First-principles data

optB88-vdW run on Zr2S2TeSe (space group P3m1) finished: calculated band-gap energy = 0.00 eV